r2SCAN+rVV10 predicts that Ag2HgTiS4 (Pmn21) has a density of 5.35 g/cm³, an energy above competing phases of 48 meV/atom and a cohesive energy of 3.65 eV/atom.
DFT (r2SCAN) predicts that Co9Al7 (Pm-3m) has a largest atomic moment of 2.25 μB, a magnetisation of 0.00 T, a size of the spin polarisation at Fermi level of 0.00 % and a lead of parallel spins over the best other order of -6 meV per magnetic atom.
Boltzmann transport at a constant relaxation time (r2SCAN's bands fitted to HSE06's, with spin-orbit coupling) gives Zn2AuInTe4 (I-42m) (temperature: 600, bands: hse06, doping: 19) a Seebeck coefficient with 10¹⁹ electrons per cm³ at 600 K from the bands alone of -105 μV/K, a conductivity mass with 10¹⁹ electrons per cm³ at 600 K of 0.11 mₑ, a complexity factor with 10¹⁹ electrons per cm³ at 600 K of 0.7, a peak power factor with electrons at 600 K for 10 fs of 2.8 μW/(cm K²), a peak power factor with electrons at 600 K for 10 fs along the best axis of 2.9 μW/(cm K²) and a ratio of the best axis's peak power factor with electrons at 600 K to the worst axis's at that doping of 1.1.
DFT (r2SCAN) predicts that the (0001) surface of LiTaO2 (P63/mmc) has a surface energy of 1.14 J/m2.